Calculated properties

α-cristobalite SiO<sub>2</sub> (101) with silanol number α<sub>OH</sub> = 4.9 nm⁻² (single silanols), N atom (in C7H13HfN2; bonded to 2 C and Hf; accepting an H bond from O) of the adsorbed product of the step O-Hf(C5H5)(NMe2)2* + NH3 → O-Hf(C5H5)(NH2)(NMe2)* + HNMe2 (earlier: HfCp(NMe2)3 binds at O-H and loses NMe2 as HNMe2), coverage 0.61 per nm² / HSE06 ΔSCF on r²SCAN+rVV10 geometries (remark: its lab check passed, but had no case like this; the product may have lower forms) / N 1s XPS binding energy referred to the vacuum level of the surface before adsorption and calibrated to a single measured peak 403.60 eV
bare β-Si3N4(0001), surface N atom (bonded to 2 Si, and to C of the adsorbate; 0.3 Å below the adsorbate-free surface's top heavy atom; one of 2 alike) beside reacted acetylacetone (enol) (split into C5H7O2 (on N and Si) and H (on N)), coverage 0.67 per nm² / HSE06 ΔSCF on r²SCAN+rVV10 geometries (remark: its lab check passed, but had no case like this; the surface is metastable, as it has a lower form; other products may be lower) / N 1s XPS binding energy referred to the vacuum level of the surface before adsorption and calibrated to a single measured peak 402.93 eV / XPS chemical shift of N 1s from the substrate component 0.27 eV
uncovered (111) face of iridium, N atom (in H3N2; bonded to 2 H and N, and to Ir of the surface) of the adsorbed product of the step N2H4 → NHNH2* + H* (N2H4 dissociates at a bond to H), coverage 0.98 per nm² / RPBE ΔSCF on r²SCAN+rVV10 geometries (remark: the product may have lower forms) / E<sub>B</sub>(N 1s) (E<sub>F</sub> = 0, calibrated to one experimental line) 400.78 eV
Mo(110), with half a layer of O in threefold hollows (2×1), N atom (in C2H6N; bonded to 2 C, and to 2 Mo of the surface) of the adsorbed product of the step Ti(NMe2)4 → Ti(NMe2)3* + NMe2*, coverage 0.89 per nm² / PBEsol ΔSCF on r²SCAN+rVV10 geometries (remark: its lab check passed, but had no case like this; the product may have lower forms) / E<sub>B</sub>(N 1s) (E<sub>F</sub> = 0, calibrated to one experimental line) 398.47 eV
amorphous InGaZnO<sub>4</sub> surface at a coverage of 6.9 OH per nm², N atom (bonded to 2 C, and to Zn of the surface) of intact adsorbed pyridine, coverage 0.86 per nm² / r²SCAN ΔSCF on r²SCAN+rVV10 geometries (remark: its lab check passed, but had no case like this; one small patch, and a learned potential made the glass; the surface is metastable, as it has a lower form; a bond of the surface opens) / N 1s XPS binding energy referred to the vacuum level of the surface before adsorption and calibrated to a single measured peak 404.66 eV
Ru(0001), with a quarter layer of O in hcp hollows (2×2), N atom (in NH2; bonded to 2 H, and to 2 Ru of the surface) of the adsorbed product of the step NH3 → NH2* + H* (NH3 dissociates at a bond to H), coverage 0.99 per nm² / PBEsol ΔSCF on r²SCAN+rVV10 geometries (remark: the product may have lower forms) / E<sub>B</sub>(N 1s) (E<sub>F</sub> = 0, calibrated to one experimental line) 398.11 eV
clean Si(100)-p(2×2) with buckled dimers, N atom (bonded to 2 C and Sn, and to Si of the surface) of intact adsorbed Sn(NMe2)4, coverage 0.85 per nm² / r²SCAN ΔSCF on r²SCAN+rVV10 geometries (remark: its lab check passed, but had no case like this; at best metastable, as a reacted form is lower) / N 1s XPS binding energy referred to the vacuum level of the surface before adsorption and calibrated to a single measured peak 404.67 eV
bare CoSi2(111), ending in a Si-Co-Si trilayer, N atom (in C8H24N4Ta; bonded to 2 C and Ta; one of 3 alike) of reacted Ta(NMe2)5 (split into C8H24N4Ta (on Co and Si) and C2H6N (on Si)), coverage 0.91 per nm² / r²SCAN ΔSCF on r²SCAN+rVV10 geometries (remark: its lab check passed, but had no case like this; other products may be lower) / E<sub>B</sub>(N 1s) (E<sub>F</sub> = 0, calibrated to one experimental line) 398.00 eV
clean (110) surface of NiAl, N atom (bonded to 2 C and Sn, and to Al of the surface; N-C 1.47 Å, N-Sn 2.24 Å, N-surface Al 2.08 Å) of intact adsorbed Sn(NMe2)4, coverage 1.08 per nm² / RPBE ΔSCF on r²SCAN+rVV10 geometries (remark: its lab check passed, but had no case like this; partly dissociated, with a bond stretched by over 18%) / E<sub>B</sub>(N 1s) (E<sub>F</sub> = 0, calibrated to one experimental line) 398.65 eV
clean (100) surface of TiN, surface N atom (bonded to 5 Ti, and to B of the adsorbate; 0.1 Å above the adsorbate-free surface's top heavy atom) beside intact adsorbed BF3, coverage 0.86 per nm² / r²SCAN ΔSCF on r²SCAN+rVV10 geometries (remark: its lab check passed, but had no case like this) / E<sub>B</sub>(N 1s) (E<sub>F</sub> = 0, calibrated to one experimental line) 397.28 eV / XPS chemical shift of N 1s from the substrate component 0.06 eV / initial-state contribution to the N 1s core-level shift relative to the substrate peak -0.34 eV / N 1s final-state shift vs. the substrate line 0.40 eV
amorphous HfO<sub>2</sub> surface at a coverage of 6.7 OH per nm², N atom (bonded to 2 C and Hf; one of 2 alike) of intact adsorbed Hf(NMe2)4, coverage 0.84 per nm² / PBEsol ΔSCF on r²SCAN+rVV10 geometries (remark: its lab check passed, but had no case like this; one small patch, and a learned potential made the glass; at best metastable, as a reacted form is lower; a bond of the surface opens) / N 1s XPS binding energy referred to the vacuum level of the surface before adsorption and calibrated to a single measured peak 402.34 eV
bare AlN(10-10), surface N atom (bonded to 3 Al, and to Si of the adsorbate; 0.1 Å above the adsorbate-free surface's top heavy atom) beside reacted SiH(NMe2)3 (split into C4H13N2Si (on Al and N) and C2H6N (on Al)), coverage 1.08 per nm² / HSE06 ΔSCF on r²SCAN+rVV10 geometries (remark: its lab check passed, but had no case like this; other products may be lower) / N 1s XPS binding energy referred to the vacuum level of the surface before adsorption and calibrated to a single measured peak 402.01 eV / XPS chemical shift of N 1s from the substrate component 0.89 eV